Simulation summary

Within HSE06, the (110) face of tetragonal Ti2CoGa [#123] (film thickness 7.8 Å) is found to have a DOS near EF (about ±0.2 eV) of 0.463 states/eV per atom.

The (010) face of orthorhombic TaNbNi [#70] (film thickness 4.2 Å) was studied in HSE06, where its DOS near EF (about ±0.2 eV) equals 0.860 states/eV per atom.

The (100) face of tetragonal MgPdAu6 [#139] (film thickness 8.0 Å) was studied in HSE06, where its DOS near EF (about ±0.2 eV) equals 0.262 states/eV per atom.

Within r²SCAN+SOC, the (100) face of tetragonal TiVAl2 [#139] (film thickness 5.8 Å) (remark: doubtful: the cells may be in different spin or electronic states, so their differences needn't come from the stated change) is found to have a DOS near EF (about ±0.2 eV) of 0.549 states/eV per atom.

Within HSE12, the (110) surface of TiNi2Cu [P4/mmm] (6.4 Å film) is found to have a DOS near EF (about ±0.2 eV) of 0.327 states/eV per atom.

Within optB86b-vdW, the (110) surface of Mg3IrAu2 [P4/mmm] (8.8 Å film) (remark: doubtful) is found to have a DOS near EF (about ±0.2 eV) of 0.450 states/eV per atom.

SrIr2In2 [I4/mmm] was studied in r²SCAN+SOC, where its DOS near EF (about ±0.2 eV) equals 0.444 states/eV per atom.

Within PBEsol, the (10-10) face of hexagonal Ni6Ge2Si [#189] (film thickness 11.1 Å) is found to have a DOS near EF (about ±0.2 eV) of 0.562 states/eV per atom.

Within PBEsol, the (100) surface of CaMg2Cu4 [I4/mmm] (9.9 Å film) (remark: doubtful) is found to have a DOS near EF (about ±0.2 eV) of 0.448 states/eV per atom.

The (100) face of tetragonal BaPd2InGe [#129] (film thickness 6.7 Å) was studied in HSEsol, where its DOS near EF (about ±0.2 eV) equals 0.434 states/eV per atom.

Within HSE12, a (100)-oriented film of YCo2BGe (~7 Å thick, indexed on the ordered crystal's axes) is found to have a DOS near EF (about ±0.2 eV) of 0.284 states/eV per atom.

Within PBEsol, the (10-10) face of hexagonal La3Pt2CuIn3 [#189] (film thickness 20.0 Å) is found to have a DOS near EF (about ±0.2 eV) of 0.716 states/eV per atom.

monoclinic CoTi2S4 [#12] was studied in PBEsol, where its DOS near EF (about ±0.2 eV) equals 0.573 states/eV per atom.

Within LDA, the (100) surface of PuMn2Si2 [I4/mmm] (3.8 Å film) is found to have a DOS near EF (about ±0.2 eV) of 1.168 states/eV per atom and a degree of spin polarisation around EF of 54.37 %.

The (110) face of orthorhombic Ba3Au [#63] (film thickness 4.2 Å) was studied in r²SCAN (remark: doubtful), where its DOS near EF (about ±0.2 eV) equals 1.310 states/eV per atom.

Within PBEsol, the (100) face of monoclinic Ag4Al3 [#12] (film thickness 11.0 Å) (remark: doubtful) is found to have a DOS near EF (about ±0.2 eV) of 0.376 states/eV per atom.